Relaxed structures from a DFT study of Sc on Si's site next to vanadium (V, which isn't a vacancy) on Si's site in SiC (P63mc)

They can include metastable forms and reference structures, such as a clean host or a free molecule. Learned potentials proposed many of the starting structures, and made any amorphous part.

A periodic cell (C80ScSi78V, charge -2, net moment 2 μB), relaxed in HSE06:
160
Lattice="-6.1558 10.6622 0 7.6948 -2.6655 -10.0772 -12.3116 -5.3311 0" pbc="T T T"
Si -6.156 -5.314 -10.076
Si 4.614 2.65 -10.076
C -6.158 -5.326 -8.186
C -3.084 -5.331 -8.187
C -7.695 -2.67 -8.185
C -4.616 -2.661 -8.189
C -1.537 -2.663 -8.186
C 1.539 -2.668 -8.191
C 4.617 -2.666 -8.187
C -9.228 -0.001 -8.189
C -6.155 -0.001 -8.189
C -3.074 0.005 -8.187
C 0.004 0.002 -8.185
C 3.076 -0.005 -8.19
C -10.777 2.664 -8.187
C -7.698 2.666 -8.194
C -1.532 2.665 -8.184
C 1.543 2.665 -8.187
C -6.16 5.335 -8.193
C 0.004 5.329 -8.186
C -4.619 2.673 -8.079
C -3.077 5.329 -8
Si -4.62 -6.22 -7.558
Si -6.152 -3.551 -7.554
Si -3.078 -3.551 -7.56
Si 0.003 -3.561 -7.562
Si -7.689 -0.886 -7.561
Si -4.613 -0.88 -7.561
Si -1.54 -0.884 -7.56
Si 1.536 -0.897 -7.559
Si 4.616 -0.893 -7.56
Si -9.23 1.779 -7.564
Si -6.144 1.789 -7.554
Si -3.087 1.793 -7.552
Si -0.003 1.779 -7.556
Si 3.076 1.772 -7.56
Si -7.688 4.442 -7.568
Si 1.541 4.444 -7.559
Si -0.004 7.103 -7.558
Si -4.617 4.436 -7.52
Si -1.544 4.442 -7.531
Si -3.079 7.098 -7.533
C -7.698 -6.218 -5.668
C -9.239 -3.559 -5.671
C -6.153 -3.551 -5.66
C -3.079 -3.552 -5.664
C -10.768 -0.889 -5.66
C -7.695 -0.888 -5.671
C -4.615 -0.885 -5.664
C -1.538 -0.889 -5.664
C 1.533 -0.891 -5.665
C -12.313 1.776 -5.66
C -9.233 1.776 -5.668
C -6.168 1.772 -5.655
C 0.004 1.774 -5.658
C -10.776 4.443 -5.666
C -7.69 4.439 -5.675
C -6.152 7.105 -5.664
C -3.064 1.778 -5.648
C -4.633 4.446 -5.618
C -1.519 4.433 -5.631
C -3.079 7.128 -5.638
Si -7.701 -2.665 -5.052
Si -9.224 5.326 -5.055
Si -6.163 -5.332 -5.034
Si -4.616 -2.658 -5.021
Si -1.533 -2.669 -5.045
Si -12.306 -0.001 -5.027
Si -9.229 0.001 -5.039
Si -6.157 0.006 -5.044
Si -3.075 0.009 -5.041
Si -0.003 -0.002 -5.037
Si 3.071 -0.005 -5.044
Si -10.77 2.665 -5.043
Si -7.694 2.665 -5.039
Si -4.62 2.664 -5.04
Si -1.533 2.663 -5.024
Si 1.539 2.664 -5.037
Si -6.158 5.33 -5.027
Si -3.078 5.332 -5.045
Si -4.618 7.998 -5.03
Si -1.542 7.999 -5.034
C -9.248 -5.337 -3.165
C -7.715 -2.662 -3.187
C -9.231 0.003 -3.151
C -6.157 0.012 -3.169
C -3.077 0.011 -3.164
C -13.854 2.659 -3.158
C -10.76 2.665 -3.163
C -7.692 2.668 -3.152
C -12.328 5.324 -3.153
C -9.21 5.32 -3.189
C -7.682 7.989 -3.167
C -10.779 -2.666 -3.149
C -4.619 -2.657 -3.126
C -12.304 0.006 -3.139
C -0.007 -0.003 -3.147
C -4.616 2.661 -3.146
C -1.536 2.667 -3.138
C -6.155 5.332 -3.14
C -3.075 5.329 -3.147
C -4.617 7.995 -3.144
Si -10.78 -4.445 -2.515
Si -7.722 -4.426 -2.524
Si -12.313 -1.773 -2.512
Si -9.24 -1.775 -2.513
Si -6.201 -1.758 -2.53
Si -3.042 -1.758 -2.522
Si -13.853 0.887 -2.513
Si -10.765 0.895 -2.511
Si -7.691 0.893 -2.515
Si -4.618 0.883 -2.522
Si -1.543 0.892 -2.51
Si -12.309 3.529 -2.518
Si -15.385 3.554 -2.519
Si -9.227 3.558 -2.517
Si -6.153 3.552 -2.517
Si -3.081 3.552 -2.517
Si -10.752 6.185 -2.538
Si -7.694 6.218 -2.517
Si -4.613 6.217 -2.516
Si -6.154 8.881 -2.511
C -10.66 6.049 -0.75
C -6.37 -1.667 -0.713
C -12.312 3.385 -0.68
C -13.988 6.305 -0.683
C -9.03 8.998 -0.7
C -10.806 -4.442 -0.623
C -12.325 -1.763 -0.62
C -9.299 -1.754 -0.622
C -13.868 0.859 -0.62
C -10.761 0.879 -0.62
C -7.707 0.918 -0.621
C -4.62 0.878 -0.626
C -1.529 0.928 -0.617
C -9.203 3.527 -0.623
C -3.088 3.545 -0.621
C -15.373 3.555 -0.626
C -6.147 3.552 -0.621
C -7.661 6.216 -0.623
C -4.603 6.217 -0.621
C -6.11 8.882 -0.619
V -12.334 5.294 -0.066
Sc -10.781 7.996 -0.064
Si -10.798 -2.661 -0.002
Si -7.757 -2.641 -0.025
Si -12.309 0.008 -0.003
Si -9.238 0.004 -0.002
Si -6.189 0.006 -0.016
Si -3.05 0.014 -0.011
Si -0.011 0 -0.002
Si -13.842 2.64 -0.008
Si -16.901 2.667 -0.003
Si -10.764 2.656 -0.009
Si -7.69 2.666 0.001
Si -4.619 2.652 -0.003
Si -15.402 5.349 -0.013
Si -9.209 5.306 -0.012
Si -6.141 5.331 -0.002
Si -7.659 8.007 -0.012

A periodic cell (C80ScSi78V), relaxed in HSE06:
160
Lattice="-6.1558 10.6622 0 7.6948 -2.6655 -10.0772 -12.3116 -5.3311 0" pbc="T T T"
Si -6.154 -5.313 -10.075
Si -3.109 -5.332 -10.073
Si -1.551 -2.659 -10.073
Si 0 0.011 -10.071
C -6.156 -5.326 -8.185
C -3.084 -5.331 -8.185
C -7.696 -2.669 -8.186
C -4.617 -2.664 -8.188
C -1.54 -2.666 -8.187
C 1.541 -2.669 -8.203
C 4.621 -2.663 -8.189
C -9.229 -0.001 -8.188
C -6.156 -0.005 -8.186
C -3.076 0.001 -8.188
C 0.003 0.002 -8.185
C 3.078 -0.003 -8.191
C -10.771 2.665 -8.189
C -7.695 2.664 -8.193
C -4.617 2.663 -8.193
C -1.535 2.665 -8.189
C 1.539 2.666 -8.19
C -6.154 5.33 -8.207
C 0.006 5.331 -8.187
C -3.078 5.332 -8.043
Si -4.62 -6.222 -7.557
Si -6.153 -3.553 -7.557
Si -3.081 -3.553 -7.557
Si 0.003 -3.557 -7.568
Si -7.697 -0.889 -7.563
Si -4.613 -0.889 -7.56
Si -1.537 -0.886 -7.559
Si 1.539 -0.89 -7.559
Si 4.617 -0.891 -7.56
Si -9.234 1.776 -7.56
Si -6.153 1.778 -7.567
Si -3.075 1.783 -7.562
Si -0.002 1.78 -7.556
Si 3.073 1.774 -7.565
Si -7.695 4.441 -7.565
Si 1.539 4.444 -7.558
Si 0.001 7.105 -7.558
Si -4.608 4.443 -7.545
Si -1.541 4.446 -7.543
Si -3.072 7.1 -7.542
C -7.697 -6.219 -5.667
C -9.242 -3.559 -5.671
C -6.153 -3.552 -5.657
C -3.079 -3.552 -5.657
C -10.769 -0.889 -5.661
C -7.698 -0.888 -5.668
C -4.614 -0.889 -5.659
C -1.538 -0.888 -5.666
C 1.537 -0.891 -5.665
C -12.311 1.777 -5.66
C -9.234 1.777 -5.663
C -6.157 1.781 -5.673
C -3.077 1.783 -5.667
C 0 1.775 -5.661
C -10.774 4.442 -5.664
C -7.693 4.442 -5.674
C -6.149 7.103 -5.674
C -4.632 4.434 -5.648
C -1.523 4.436 -5.644
C -3.077 7.125 -5.647
Si -7.704 -2.669 -5.074
Si -6.157 0.006 -5.075
Si -3.077 5.331 -5.054
Si -6.161 -5.337 -5.046
Si -4.616 -2.663 -5.025
Si -1.528 -2.668 -5.048
Si -12.309 0 -5.033
Si -9.237 0.002 -5.04
Si -3.072 0.01 -5.048
Si 0 -0.001 -5.039
Si 3.075 -0.006 -5.043
Si -13.85 2.667 -5.035
Si -10.775 2.666 -5.038
Si -7.696 2.668 -5.045
Si -4.617 2.667 -5.038
Si -1.536 2.667 -5.035
Si 1.533 2.666 -5.041
Si -9.23 5.326 -5.048
Si -6.156 5.329 -5.037
Si -4.614 7.996 -5.036
C -9.24 -5.34 -3.153
C -10.787 -2.666 -3.152
C -7.76 -2.695 -3.179
C -3.069 0.015 -3.168
C -6.161 0.064 -3.179
C -7.695 2.671 -3.157
C -12.321 5.319 -3.167
C -9.218 5.32 -3.17
C -3.078 5.331 -3.155
C -7.67 7.991 -3.171
C -4.58 -2.683 -3.094
C -12.311 0.004 -3.145
C -9.24 0.004 -3.147
C 0.001 -0.001 -3.149
C -13.849 2.662 -3.148
C -10.771 2.668 -3.148
C -4.614 2.669 -3.149
C -1.54 2.668 -3.148
C -6.156 5.331 -3.149
C -4.613 7.993 -3.149
V -6.216 -1.746 -2.573
Si -7.698 -4.471 -2.52
Si -10.775 -4.444 -2.518
Si -12.321 -1.772 -2.517
Si -9.27 -1.767 -2.509
Si -3.008 -1.747 -2.515
Si -13.855 0.885 -2.52
Si -10.78 0.895 -2.515
Si -7.717 0.91 -2.509
Si -4.592 0.901 -2.518
Si -1.531 0.898 -2.514
Si -15.387 3.544 -2.519
Si -12.315 3.544 -2.514
Si -9.23 3.554 -2.515
Si -6.155 3.556 -2.519
Si -3.076 3.559 -2.52
Si -10.766 6.152 -2.514
Si -7.692 6.221 -2.522
Si -4.615 6.217 -2.52
Si -6.143 8.883 -2.514
C -6.407 -1.637 -0.775
C -10.768 5.999 -0.694
C -9.028 8.994 -0.695
C -10.77 -4.44 -0.624
C -12.322 -1.764 -0.623
C -9.289 -1.774 -0.622
C -13.859 0.876 -0.624
C -10.777 0.891 -0.622
C -7.717 0.921 -0.621
C -4.609 0.887 -0.628
C -1.515 0.928 -0.621
C -15.376 3.549 -0.625
C -12.33 3.516 -0.622
C -9.216 3.53 -0.623
C -6.153 3.554 -0.624
C -3.081 3.554 -0.625
C -13.85 6.212 -0.631
C -7.692 6.221 -0.627
C -4.613 6.218 -0.624
C -6.106 8.884 -0.622
Sc -10.785 8.011 -0.106
Si -7.771 -2.677 -0.017
Si -12.315 0.005 -0.001
Si -3.035 0.019 -0.005
Si -6.181 0.063 -0.014
Si -13.853 2.646 0
Si -16.907 2.663 0
Si -10.77 2.666 -0.001
Si -4.615 2.669 -0.002
Si -18.461 5.331 -0.002
Si -15.392 5.323 -0.003
Si -12.308 5.289 -0.008
Si -9.226 5.301 -0.006
Si -6.155 5.334 -0.004
Si -3.082 5.325 -0.001
Si -7.651 8.009 -0.006

A periodic cell (C80ScSi78V, charge +1, net moment 1 μB), relaxed in HSE06:
160
Lattice="-6.1558 10.6622 0 7.6948 -2.6655 -10.0772 -12.3116 -5.3311 0" pbc="T T T"
Si -4.611 -7.992 -10.074
Si -6.158 -5.304 -10.071
Si -3.098 -5.326 -10.074
Si 4.633 -2.581 -10.052
Si -9.215 -0.012 -10.071
Si -6.178 -0.024 -10.066
Si -3.057 -0.017 -10.072
Si 0.01 -0.006 -10.073
Si -1.505 2.604 -10.058
Si -7.715 2.656 -10.074
Si 1.547 2.658 -10.075
Si 4.612 2.659 -10.074
Si 0.082 5.309 -10.048
C -6.158 -5.326 -8.184
C -3.083 -5.331 -8.187
C -7.695 -2.668 -8.185
C -4.617 -2.664 -8.188
C -1.539 -2.667 -8.187
C 1.539 -2.663 -8.189
C 4.618 -2.66 -8.182
C -9.232 -0.002 -8.186
C -6.159 -0.007 -8.183
C -3.074 -0.003 -8.187
C 0.004 0.001 -8.186
C 3.076 -0.001 -8.191
C -10.774 2.665 -8.189
C -7.698 2.665 -8.191
C -4.611 2.663 -8.174
C -1.529 2.664 -8.183
C 1.54 2.666 -8.188
C -6.16 5.333 -8.193
C 0.007 5.329 -8.179
C -3.067 5.336 -8.082
Si -4.619 -6.219 -7.559
Si -3.08 -3.553 -7.558
Si 0.002 -3.553 -7.561
Si -6.153 -3.549 -7.553
Si -7.698 -0.894 -7.552
Si -4.615 -0.894 -7.555
Si -1.532 -0.892 -7.558
Si 1.539 -0.891 -7.555
Si 4.613 -0.882 -7.554
Si -9.237 1.775 -7.555
Si -6.172 1.767 -7.559
Si -3.057 1.769 -7.558
Si 3.077 1.774 -7.558
Si -7.696 4.445 -7.561
Si -4.608 4.471 -7.551
Si 0.002 7.111 -7.553
Si 0.009 1.773 -7.549
Si -1.542 4.446 -7.537
Si 1.546 4.438 -7.546
Si -3.081 7.105 -7.542
C -7.7 -6.219 -5.667
C -9.237 -3.556 -5.667
C -3.079 -3.553 -5.658
C -6.152 -3.55 -5.653
C -10.769 -0.889 -5.657
C -7.695 -0.888 -5.663
C -4.615 -0.891 -5.656
C -1.537 -0.889 -5.666
C 1.537 -0.889 -5.662
C -12.312 1.777 -5.661
C -9.234 1.776 -5.663
C -6.155 1.778 -5.671
C -3.075 1.784 -5.669
C 0.002 1.776 -5.659
C -10.774 4.441 -5.666
C -7.693 4.441 -5.67
C -4.627 4.439 -5.654
C -6.149 7.104 -5.668
C -1.525 4.438 -5.646
C -3.076 7.12 -5.649
Si -6.163 -5.336 -5.06
Si -1.528 -2.67 -5.06
Si -3.074 0.009 -5.058
Si -9.23 5.325 -5.054
Si -7.702 -2.665 -5.049
Si -4.614 -2.665 -5.026
Si -12.307 -0.001 -5.031
Si -9.232 0 -5.036
Si -6.157 0.004 -5.047
Si 0.002 0 -5.041
Si 3.073 -0.001 -5.044
Si -10.772 2.664 -5.042
Si -7.695 2.666 -5.044
Si -4.618 2.668 -5.042
Si -1.533 2.668 -5.035
Si 1.539 2.665 -5.037
Si -6.157 5.329 -5.039
Si -3.076 5.332 -5.048
Si -4.614 7.998 -5.038
Si -1.54 7.998 -5.039
C -9.24 -5.334 -3.153
C -7.709 -2.665 -3.169
C -6.156 0.014 -3.168
C -3.074 0.023 -3.174
C -7.691 2.665 -3.157
C -4.616 2.666 -3.153
C -12.33 5.321 -3.173
C -9.223 5.32 -3.167
C -3.079 5.33 -3.153
C -7.672 7.988 -3.173
C -10.778 -2.665 -3.15
C -4.614 -2.666 -3.083
C -12.309 0.004 -3.144
C -9.233 0.002 -3.147
C -0.001 0 -3.15
C -13.851 2.662 -3.149
C -10.768 2.666 -3.15
C -1.539 2.67 -3.149
C -6.156 5.331 -3.149
C -4.613 7.995 -3.15
Si -7.709 -4.434 -2.551
Si -3.025 -1.747 -2.593
Si -10.777 6.163 -2.568
Si -10.776 -4.44 -2.521
Si -12.314 -1.773 -2.519
Si -9.245 -1.775 -2.517
Si -6.205 -1.746 -2.525
Si -13.853 0.884 -2.52
Si -10.772 0.888 -2.517
Si -7.696 0.893 -2.519
Si -4.62 0.893 -2.529
Si -1.532 0.9 -2.527
Si -12.313 3.54 -2.539
Si -9.225 3.545 -2.523
Si -15.388 3.552 -2.523
Si -6.155 3.553 -2.523
Si -3.079 3.556 -2.522
Si -7.692 6.216 -2.529
Si -4.614 6.218 -2.522
Si -6.142 8.886 -2.528
C -6.326 -1.68 -0.689
C -2.767 -1.597 -0.734
C -10.775 5.953 -0.708
C -13.897 6.249 -0.657
C -10.778 -4.439 -0.625
C -12.322 -1.77 -0.625
C -9.278 -1.773 -0.624
C -13.859 0.878 -0.624
C -10.774 0.884 -0.623
C -7.708 0.911 -0.624
C -4.622 0.888 -0.629
C -1.516 0.919 -0.63
C -12.321 3.483 -0.639
C -9.213 3.525 -0.627
C -15.388 3.551 -0.626
C -6.156 3.554 -0.627
C -3.085 3.553 -0.625
C -7.699 6.218 -0.627
C -4.617 6.217 -0.624
C -6.119 8.891 -0.63
Sc -10.719 8.012 -0.144
Si -7.733 -2.628 -0.003
Si -12.314 0.002 0.001
Si -9.237 0.001 0
Si -6.186 0.019 -0.001
Si -4.621 2.671 -0.001
V -12.337 5.305 -0.025

A periodic cell (C80ScSi78V), relaxed in HSE06:
160
Lattice="-6.1558 10.6622 0 7.6948 -2.6655 -10.0772 -12.3116 -5.3311 0" pbc="T T T"
Si -6.175 -0.024 -10.069
Si -3.051 -0.015 -10.075
Si 0.015 -0.003 -10.075
Si -1.495 2.609 -10.064
C -6.155 -5.324 -8.187
C -3.081 -5.329 -8.189
C -7.693 -2.666 -8.188
C -4.614 -2.662 -8.19
C -1.536 -2.665 -8.189
C 1.542 -2.663 -8.192
C 4.622 -2.662 -8.193
C -9.227 0 -8.189
C -6.155 -0.006 -8.185
C -3.071 -0.001 -8.188
C 0.006 0.003 -8.187
C 3.079 0 -8.194
C -10.771 2.667 -8.191
C -7.695 2.667 -8.194
C -4.606 2.664 -8.173
C -1.527 2.667 -8.185
C 1.543 2.669 -8.191
C -6.157 5.334 -8.195
C 0.008 5.334 -8.189
C -3.071 5.334 -8.04
Si -4.618 -6.219 -7.563
Si -3.077 -3.551 -7.558
Si 0.007 -3.551 -7.561
Si -6.152 -3.55 -7.557
Si -7.697 -0.892 -7.555
Si -4.611 -0.892 -7.554
Si -1.529 -0.89 -7.557
Si 1.543 -0.891 -7.559
Si 4.617 -0.889 -7.566
Si -9.236 1.777 -7.56
Si -6.167 1.769 -7.562
Si -3.053 1.772 -7.557
Si 0.011 1.777 -7.551
Si 3.078 1.775 -7.563
Si -7.693 4.448 -7.564
Si 1.542 4.446 -7.558
Si 0 7.11 -7.561
Si -4.608 4.47 -7.538
Si -1.535 4.453 -7.536
Si -3.073 7.108 -7.543
C -7.699 -6.219 -5.673
C -9.236 -3.555 -5.671
C -3.077 -3.552 -5.66
C -6.151 -3.549 -5.66
C -10.767 -0.887 -5.662
C -7.693 -0.887 -5.666
C -4.612 -0.89 -5.658
C -1.535 -0.888 -5.666
C 1.538 -0.888 -5.664
C -12.31 1.778 -5.662
C -9.231 1.778 -5.666
C -6.153 1.779 -5.674
C -3.073 1.783 -5.667
C 0.004 1.776 -5.66
C -10.773 4.442 -5.669
C -7.692 4.442 -5.672
C -6.149 7.106 -5.668
C -4.63 4.437 -5.645
C -1.52 4.437 -5.642
C -3.075 7.125 -5.646
Si -6.163 -5.334 -5.065
Si -7.7 -2.665 -5.053
Si -9.228 5.328 -5.056
Si -3.074 5.334 -5.051
Si -4.613 -2.665 -5.019
Si -1.529 -2.667 -5.047
Si -12.304 0.001 -5.033
Si -9.23 0.001 -5.039
Si -6.154 0.004 -5.048
Si -3.072 0.007 -5.045
Si 0.002 0 -5.038
Si 3.074 -0.001 -5.048
Si -10.771 2.666 -5.046
Si -7.692 2.668 -5.046
Si -4.616 2.666 -5.038
Si -1.531 2.668 -5.032
Si 1.54 2.667 -5.04
Si -6.157 5.332 -5.035
Si -4.613 8 -5.036
Si -1.539 8 -5.041
C -9.24 -5.333 -3.157
C -10.777 -2.664 -3.152
C -7.71 -2.664 -3.175
C -6.154 0.015 -3.173
C -3.074 0.015 -3.169
C -13.849 2.663 -3.151
C -10.765 2.667 -3.153
C -7.688 2.667 -3.159
C -4.615 2.665 -3.152
C -12.331 5.319 -3.18
C -9.222 5.322 -3.171
C -3.077 5.331 -3.154
C -7.679 7.992 -3.169
C -4.615 -2.667 -3.097
C -12.306 0.005 -3.145
C -9.23 0.003 -3.15
C -0.001 0 -3.148
C -1.537 2.668 -3.148
C -6.156 5.333 -3.148
C -4.613 7.998 -3.149
Si -7.708 -4.432 -2.555
Si -10.778 6.171 -2.576
Si -10.777 -4.44 -2.522
Si -12.314 -1.773 -2.518
Si -9.242 -1.775 -2.52
Si -6.198 -1.748 -2.529
Si -3.029 -1.749 -2.524
Si -13.852 0.885 -2.522
Si -10.768 0.889 -2.517
Si -7.69 0.894 -2.519
Si -4.613 0.889 -2.524
Si -1.537 0.896 -2.515
Si -12.311 3.541 -2.542
Si -9.222 3.549 -2.525
Si -15.387 3.552 -2.523
Si -6.151 3.555 -2.522
Si -3.077 3.556 -2.522
Si -7.693 6.224 -2.525
Si -4.614 6.22 -2.522
Si -6.148 8.885 -2.516
C -6.343 -1.665 -0.703
C -2.883 -1.664 -0.699
C -10.779 5.915 -0.722
C -13.892 6.254 -0.663
C -10.775 -4.437 -0.627
C -12.319 -1.762 -0.625
C -9.282 -1.77 -0.625
C -13.857 0.878 -0.625
C -10.769 0.887 -0.624
C -7.705 0.917 -0.625
C -4.613 0.888 -0.63
C -1.517 0.93 -0.622
C -12.318 3.473 -0.643
C -9.207 3.526 -0.629
C -15.379 3.553 -0.626
C -6.15 3.558 -0.627
C -3.081 3.556 -0.626
C -7.696 6.226 -0.627
C -4.613 6.221 -0.625
C -6.11 8.886 -0.623
Sc -10.772 7.974 -0.099
Si -10.794 -2.659 -0.001
Si -13.847 -2.646 -0.001
Si -7.732 -2.62 -0.011
Si -12.31 0.004 -0.002
Si -9.232 0.005 -0.002
Si -6.177 0.021 -0.011
Si -3.045 0.023 -0.012
Si 0.001 0.003 -0.004
Si -16.912 2.664 0
Si -4.615 2.663 -0.006
Si -15.406 5.325 -0.001
V -12.336 5.297 -0.03
Si -6.151 5.333 -0.003
Si -3.083 5.324 -0.001
Si -7.658 8.021 -0.008

A periodic cell (C80ScSi78V), relaxed in HSE06:
160
Lattice="-6.1558 10.6622 0 7.6948 -2.6655 -10.0772 -12.3116 -5.3311 0" pbc="T T T"
Si -6.177 -0.024 -10.068
Si -3.053 -0.016 -10.074
Si 0.013 -0.004 -10.075
Si -1.497 2.608 -10.063
C -6.157 -5.324 -8.186
C -3.083 -5.33 -8.188
C -7.695 -2.667 -8.187
C -4.616 -2.663 -8.189
C -1.538 -2.666 -8.188
C 1.54 -2.664 -8.191
C 4.62 -2.662 -8.192
C -9.229 -0.001 -8.188
C -6.157 -0.007 -8.184
C -3.073 -0.002 -8.187
C 0.004 0.002 -8.186
C 3.076 -0.001 -8.193
C -10.773 2.666 -8.19
C -7.697 2.666 -8.193
C -4.609 2.664 -8.172
C -1.529 2.666 -8.184
C 1.541 2.668 -8.19
C -6.159 5.334 -8.194
C 0.005 5.333 -8.188
C -3.073 5.333 -8.039
Si -4.62 -6.22 -7.562
Si -6.154 -3.551 -7.556
Si -3.079 -3.552 -7.557
Si 0.005 -3.552 -7.56
Si -7.699 -0.893 -7.554
Si -4.613 -0.893 -7.553
Si -1.531 -0.891 -7.556
Si 1.54 -0.892 -7.558
Si 4.615 -0.89 -7.565
Si -9.238 1.776 -7.559
Si -6.169 1.768 -7.561
Si -3.055 1.772 -7.556
Si 0.009 1.776 -7.55
Si 3.076 1.774 -7.562
Si -7.695 4.447 -7.563
Si 1.54 4.445 -7.557
Si -0.002 7.109 -7.56
Si -4.61 4.469 -7.538
Si -1.538 4.452 -7.535
Si -3.075 7.107 -7.542
C -7.701 -6.22 -5.672
C -9.238 -3.556 -5.67
C -3.079 -3.552 -5.659
C -6.153 -3.55 -5.659
C -10.769 -0.888 -5.661
C -7.695 -0.888 -5.665
C -4.614 -0.891 -5.657
C -1.537 -0.889 -5.665
C 1.535 -0.889 -5.663
C -12.312 1.777 -5.661
C -9.233 1.777 -5.665
C -6.156 1.778 -5.673
C -3.075 1.782 -5.666
C 0.002 1.775 -5.659
C -10.775 4.441 -5.668
C -7.694 4.441 -5.671
C -6.151 7.105 -5.667
C -4.632 4.436 -5.644
C -1.522 4.436 -5.641
C -3.077 7.125 -5.645
Si -6.166 -5.335 -5.064
Si -7.702 -2.666 -5.052
Si -9.23 5.327 -5.055
Si -3.076 5.333 -5.05
Si -4.615 -2.666 -5.018
Si -1.531 -2.668 -5.046
Si -12.306 0 -5.032
Si -9.232 0 -5.038
Si -6.156 0.003 -5.047
Si -3.074 0.006 -5.044
Si 0 -0.001 -5.037
Si 3.072 -0.002 -5.047
Si -10.773 2.665 -5.045
Si -7.694 2.667 -5.045
Si -4.618 2.666 -5.037
Si -1.533 2.667 -5.031
Si 1.538 2.666 -5.039
Si -6.16 5.331 -5.034
Si -4.615 7.999 -5.035
Si -1.541 7.999 -5.04
C -9.242 -5.334 -3.156
C -10.779 -2.665 -3.151
C -7.712 -2.665 -3.174
C -6.156 0.014 -3.172
C -3.076 0.015 -3.168
C -13.851 2.662 -3.15
C -10.767 2.666 -3.152
C -7.69 2.666 -3.158
C -4.617 2.664 -3.151
C -12.333 5.318 -3.179
C -9.224 5.321 -3.17
C -3.079 5.33 -3.154
C -7.681 7.991 -3.168
C -4.617 -2.668 -3.097
C -12.308 0.005 -3.144
C -9.233 0.002 -3.149
C -0.003 -0.001 -3.148
C -1.54 2.668 -3.147
C -6.158 5.332 -3.147
C -4.615 7.997 -3.148
Si -7.71 -4.433 -2.554
Si -10.781 6.17 -2.575
Si -10.779 -4.441 -2.521
Si -12.316 -1.774 -2.517
Si -9.245 -1.775 -2.519
Si -6.201 -1.749 -2.528
Si -3.031 -1.75 -2.523
Si -13.854 0.884 -2.521
Si -10.77 0.889 -2.517
Si -7.692 0.893 -2.518
Si -4.615 0.888 -2.523
Si -1.539 0.895 -2.514
Si -12.313 3.54 -2.541
Si -9.224 3.549 -2.524
Si -15.39 3.552 -2.522
Si -6.154 3.555 -2.521
Si -3.08 3.555 -2.521
Si -7.695 6.224 -2.524
Si -4.616 6.219 -2.521
Si -6.15 8.884 -2.515
C -6.345 -1.666 -0.702
C -2.885 -1.665 -0.698
C -10.781 5.914 -0.721
C -13.895 6.253 -0.662
C -10.777 -4.438 -0.626
C -12.321 -1.763 -0.624
C -9.284 -1.771 -0.624
C -13.859 0.877 -0.624
C -10.771 0.886 -0.623
C -7.707 0.916 -0.624
C -4.615 0.888 -0.629
C -1.519 0.929 -0.621
C -12.32 3.472 -0.642
C -9.209 3.525 -0.628
C -15.381 3.552 -0.625
C -6.152 3.557 -0.626
C -3.083 3.555 -0.625
C -7.698 6.225 -0.626
C -4.615 6.22 -0.624
C -6.112 8.885 -0.622
Sc -10.774 7.973 -0.098
Si -10.796 -2.66 0
Si -13.849 -2.646 0
Si -7.734 -2.621 -0.01
Si -12.312 0.004 -0.001
Si -9.234 0.004 -0.001
Si -6.179 0.02 -0.011
Si -3.047 0.022 -0.011
Si -0.001 0.002 -0.003
Si -16.914 2.663 0.001
Si -4.617 2.662 -0.005
Si -15.408 5.324 0
V -12.338 5.296 -0.029
Si -6.153 5.333 -0.002
Si -3.085 5.323 0
Si -7.66 8.02 -0.007
